At the r²SCAN with HSE06 band edges level, BaPt2S3 [P4_12_12] shows a p type limit above valence band of -0.57 eV and a n type limit below conduction band of 0.32 eV. According to r²SCAN with HSE06 band edges, MgSO4 [Cmcm] (remark: only lower bounds) has a p type limit above valence band of 0.93 eV and a n type limit below conduction band of 2.80 eV. According to r²SCAN with HSE06 band edges, Cd2B2O5 [P-1] (remark: only lower bounds) has a p type limit above valence band of 0.80 eV and a n type limit below conduction band of 0.32 eV. At the r²SCAN+rVV10 with HSE06 band edges level, BaAs2 [Pc] shows a p type limit above valence band of -0.10 eV and a n type limit below conduction band of -0.19 eV. According to r²SCAN with HSE06 band edges, MgGa2GeN4 [I-42m] has a p type limit above valence band of 1.72 eV and a n type limit below conduction band of 0.77 eV. At the r²SCAN with HSE06 band edges level, 6H-SiC [P6_3mc] shows a p type limit above valence band of -0.66 eV and a n type limit below conduction band of -1.55 eV. At the r²SCAN+rVV10 with HSE06 band edges level, InAlSb2 [P-4m2] shows a p type limit above valence band of -0.57 eV and a n type limit below conduction band of -0.13 eV. According to r²SCAN with HSE06 band edges, CoGeTe [Pbca] has a p type limit above valence band of -0.01 eV and a n type limit below conduction band of -0.24 eV. According to r²SCAN with HSE06 band edges, ZnSn2O5 [Cmcm] has a p type limit above valence band of 1.47 eV and a n type limit below conduction band of -0.78 eV. At the r²SCAN with HSE06 band edges level, Zn2SeS [P-4m2] shows a p type limit above valence band of -0.42 eV and a n type limit below conduction band of -0.06 eV. At the r²SCAN+rVV10 with HSE06 band edges level, C9H5N3 [P2_1/c] shows a p type limit above valence band of 1.72 eV and a n type limit below conduction band of 0.58 eV. According to r²SCAN+rVV10 with HSE06 band edges, NaBr·2H2O [P2_1/c] (remark: only lower bounds) has a p type limit above valence band of 0.84 eV. According to r²SCAN+rVV10 with HSE06 band edges, Sm3Au3Bi4 [I-43d] has a p type limit above valence band of -0.40 eV and a n type limit below conduction band of -0.25 eV. According to r²SCAN+rVV10 with HSE06 band edges, Cs3Pr2PmS6 [C2/m] has a p type limit above valence band of 0.07 eV and a n type limit below conduction band of -0.89 eV. According to r²SCAN with HSE06 band edges, Ag2ZnSnS4 [I-42m] has a p type limit above valence band of 0.07 eV and a n type limit below conduction band of 0.24 eV. According to r²SCAN with HSE06 band edges, rutile ZnF2 [P4_2/mnm] (remark: only lower bounds) has a p type limit above valence band of -0.52 eV and a n type limit below conduction band of -0.11 eV. According to r²SCAN with HSE06 band edges, PtSi3P2 [P1] has a p type limit above valence band of 0.28 eV and a n type limit below conduction band of -0.39 eV. At the r²SCAN with HSE06 band edges level, Aurivillius-phase Bi2W2O9 [Pbcn] (remark: only lower bounds) shows a p type limit above valence band of 1.46 eV and a n type limit below conduction band of 0.19 eV. At the r²SCAN with HSE06 band edges level, WO3 [Pbcn] shows a p type limit above valence band of 1.87 eV and a n type limit below conduction band of -1.03 eV. At the r²SCAN with HSE06 band edges level, wurtz-kesterite Li2ZnSnSe4 shows a p type limit above valence band of 0.57 eV and a n type limit below conduction band of 0.72 eV. At the r²SCAN with HSE06 band edges level, PbSb2O6-type CaSb2O6 [P-31m] shows a p type limit above valence band of 1.32 eV and a n type limit below conduction band of -0.49 eV. At the r²SCAN with HSE06 band edges level, Y6WO12 [R-3] (remark: only lower bounds) shows a p type limit above valence band of 1.28 eV and a n type limit below conduction band of 0.69 eV. According to r²SCAN with HSE06 band edges, Ga2SiSe [I-42d] has a p type limit above valence band of 0.34 eV and a n type limit below conduction band of 0.48 eV. According to r²SCAN+rVV10 with HSE06 band edges, C32H22F10N2O6 [P-1] has a p type limit above valence band of 0.95 eV and a n type limit below conduction band of 1.11 eV. At the r²SCAN with HSE06 band edges level, zinc-blende AlP [F-43m] shows a p type limit above valence band of -0.06 eV and a n type limit below conduction band of -1.05 eV. According to r²SCAN with HSE06 band edges, YBiO3 [R3c] has a p type limit above valence band of 1.21 eV. According to r²SCAN with HSE06 band edges, breyite (CaSiO3) [P-1] (remark: only lower bounds) has a p type limit above valence band of 0.89 eV and a n type limit below conduction band of 1.00 eV. At the r²SCAN with HSE06 band edges level, AgGeSiP3 [Cm] (remark: only lower bounds) shows a p type limit above valence band of -1.29 eV. According to r²SCAN+rVV10 with HSE06 band edges, W2SeS3 [Pm] has a p type limit above valence band of -1.67 eV and a n type limit below conduction band of -0.88 eV. At the r²SCAN with HSE06 band edges level, olivine-type Mg2SnS4 shows a p type limit above valence band of 0.93 eV and a n type limit below conduction band of 0.57 eV. According to r²SCAN with HSE06 band edges, collinsite (Ca2Mg(PO4)2·2H2O) (remark: only lower bounds) has a p type limit above valence band of 1.58 eV and a n type limit below conduction band of 3.31 eV. According to r²SCAN with HSE06 band edges, β-SiB3 has a p type limit above valence band of -0.18 eV and a n type limit below conduction band of -0.41 eV.